| formula | space group | theory | remark | V/N [Å3/atom] |
|---|---|---|---|---|
| tetragonal Fe<sub>4</sub>Rh<sub>5</sub>Zn | P4/mmm | DFT (PBEsol) | - | 13 |
| MoPt | Pmma | PET-OMAD-S (machine-learned potential) | - | 15 |
| Mg2La3In4 | C2/m | PET-MAD-S 1.6 (machine-learned potential) | - | 28 |
| MnFe5Ni4 | Pmmm | DFT (r2SCAN) | doubtful | 12 |